{"formula": "2H-AlP", "case": "at p = 2 GPa", "xc": "r²SCAN", "computed smallest direct gap [eV]": 2.963, "observed": "AlP (F-43m) at ambient pressure: smallest direct gap = 3.6 eV (298 K)"}